DFT results

Compound  System  Functional  Result
gaseous SiF(NHMe)⁺  doublet, cation of: fluoro(methylamido)silicon  ωB97X-D3(BJ)  Si-F distance 1.556 Å; Si-N distance 1.635 Å; F-Si-N angle 119 degrees
gas-phase reaction Si(CH3)2(N(CH3)2)2 + SiF(OSiH3)3 → SiF(CH3)2(N(CH3)2) + Si(OSiH3)3(N(CH3)2)  second reactant: a molecular model of a fluoride; surface modeled: silica  ωB97X-D3(BJ)  Si-F distance (new bond in the first product) 1.62 Å; Si-F Mayer bond order (new bond in the first product) 1.09; Hirshfeld charge on the Si in the first product 0.46 e; Si-N distance (new bond in the second product) 1.69 Å; Si-N Mayer bond order (new bond in the second product) 1.21; Hirshfeld charge on the Si at the reaction site in the second product 0.57 e
third transition state in the aqueous cleavage of the Si-F bond of Si(OSiH3)3-F (a cluster model of fluorinated SiO2) by water (helped by NH4⁺)  3 further explicit waters, etchant at 1 mol/L, associative path; at this point: Si-F breaks  B3LYP-D4/C-PCM  Si-F distance (bond to the leaving group) 2.277 Å; magnitude of the imaginary frequency 90 cm-1
pre-reaction complex of the gas-phase ligand exchange TaF₅ + SiH₂Cl₂ → TaHF₄ + SiHCl₂F  spin singlet  ωB97X-D3(BJ)  Si-F distance (bond that the reaction forms) 2.79 Å; Si-F Mayer bond order (bond that the reaction forms) 0.04
gas-phase conversion of RuOF₄ to RuO(SiH₃)F₃ via silylation by Si₂H₆ with release of SiH₃F  -  ωB97X-D3(BJ)  Si-F distance (new bond in the second product) 1.61 Å; Si-F Mayer bond order (new bond in the second product) 1.06; Hirshfeld charge on the Si in the second product 0.43 e
gaseous SiF  name: fluorosilylidyne radical  ωB97X-D3(BJ)  Si-F distance 1.616 Å
gaseous SiF2I2⁻  doublet, anion of: difluorodiiodosilane  ωB97X-D3(BJ)  Si-F distance (center to ligand) 1.620 Å; Si-I distance (center to ligand) 2.659 Å; F-Si-F angle 103 degrees; F-Si-I angle 98 degrees; I-Si-I angle 154 degrees
reactant-side complex (gas-phase ligand exchange, ZrF₄ + SiH₃N(CH₃)₂ → Zr(N(CH₃)₂)F₃ + SiH₃F)  spin singlet  ωB97X-D3(BJ)  Si-F distance (bond that the reaction forms) 2.97 Å; Si-F Mayer bond order (bond that the reaction forms) 0.02
the product complex of the gas-phase ligand exchange MoOF4 + SiH3N(CH3)2 → MoO(N(CH3)2)F3 + SiH3F  singlet  ωB97X-D3(BJ)  Si-F distance (bond that the reaction forms) 1.64 Å; Si-F Mayer bond order (bond that the reaction forms) 0.88
gaseous SiF2(NEt2)  name: (diethylamido)difluorosilicon  ωB97X-D3(BJ)  Si-F distance (center to ligand) 1.605 Å; Si-N distance 1.701 Å; F-Si-F angle 108 degrees; F-Si-N angle 108 degrees
gaseous SiFBr⁺  doublet, cation of: bromofluorosilylene  ωB97X-D3(BJ)  Si-F distance 1.549 Å; Si-Br distance 2.111 Å; Br-Si-F angle 121 degrees
the gas-phase silylation WF6 + Si2H6 → W(SiH3)F5 + SiH3F  -  ωB97X-D3(BJ)  Si-F distance (new bond in the second product) 1.61 Å; Si-F Mayer bond order (new bond in the second product) 1.06; Hirshfeld charge on the Si in the second product 0.43 e
third transition state in the aqueous cleavage of the Si-F bond of Si(OH)3-F by water (helped by H3PO4)  3 further explicit waters, etchant at 1 mol/L, associative path; at this point: Si-F breaks and H transfer  B3LYP-D4/C-PCM  Si-F distance (bond to the leaving group) 2.194 Å; magnitude of the imaginary frequency 205 cm-1
post-reactive complex for TaF₅ + Si₂H₆ → TaHF₄ + SiH₃SiH₂F (ligand exchange, gas phase)  spin singlet  ωB97X-D3(BJ)  Si-F distance (bond that the reaction forms) 1.67 Å; Si-F Mayer bond order (bond that the reaction forms) 0.82
first transition state in the aqueous cleavage of the Si-F bond of Si(OSiH3)(OH)2-F (a cluster model of fluorinated SiO2) by OH⁻  3 further explicit waters, etchant at 1 mol/L, associative path; at this point: Si-O forms and 2 H transfers  B3LYP-D4/C-PCM  Si-F distance (bond to the leaving group) 1.670 Å; magnitude of the imaginary frequency 200 cm-1; Si-O distance (forming bond) 2.138 Å; angle between the forming bond and the bond to the leaving group 178 degrees
gaseous SiF2(OEt)⁻  singlet, anion of: ethoxodifluorosilicon  ωB97X-D3(BJ)  Si-F distance (center to ligand) 1.691 Å; Si-O distance 1.720 Å; F-Si-F angle 95 degrees; F-Si-O angle 98 degrees
the second transition state in the aqueous cleavage of the Si-F bond of Si(OH)3-F by water (helped by NH3)  3 further explicit waters, etchant at 1 mol/L, associative path; at this point: H transfer  B3LYP-D4/C-PCM  Si-F distance (bond to the leaving group) 1.702 Å; magnitude of the imaginary frequency 164 cm-1
gaseous SiF2  -  PBE0-D3(BJ)  Si-F distance (centre to ligand) 1.602 Å; intrinsic atomic orbital charge on the central Si 1.09 e; Bader charge on the central Si 1.74 e
gaseous SiF(NH2)2  name: diamidofluorosilicon  ωB97X-D3(BJ)  Si-F distance 1.618 Å; Si-N distance (center to ligand) 1.715 Å; smallest F-Si-N angle 104 degrees; largest F-Si-N angle 115 degrees; N-Si-N angle 107 degrees
second transition state in the aqueous cleavage of the Si-F bond of Si(SiH3)3-F (a cluster model of silicon after a halogen's etch) by water (helped by NH3)  3 further explicit waters, etchant at 1 mol/L, associative path; at this point: Si-F breaks  B3LYP-D4/C-PCM  Si-F distance (bond to the leaving group) 2.236 Å; magnitude of the imaginary frequency 81 cm-1
gaseous SiF2I⁻  singlet, anion of: difluoroiodosilyl radical  ωB97X-D3(BJ)  Si-F distance (center to ligand) 1.655 Å; Si-I distance 2.699 Å; F-Si-F angle 98 degrees; F-Si-I angle 96 degrees
gaseous SiFClBrI  name: bromochlorofluoroiodosilane  ωB97X-D3(BJ)  Si-F distance 1.584 Å; Si-Cl distance 2.018 Å; Si-Br distance 2.177 Å; Si-I distance 2.382 Å; Br-Si-Cl angle 110 degrees; Br-Si-F angle 108 degrees
WF₆ + Si₂Cl₆ → W(SiCl₃)F₅ + SiCl₃F silylation transition state in the gas phase  singlet-state reaction  ωB97X-D3(BJ)  Si-F distance (forming bond) 1.75 Å; Si-F Mayer bond order (forming bond) 0.64
gaseous SiF2(NCO)⁻  singlet, anion of: difluoro(isocyanato)silicon  ωB97X-D3(BJ)  Si-F distance (center to ligand) 1.667 Å; Si-N distance 1.855 Å; F-Si-F angle 97 degrees; F-Si-N angle 95 degrees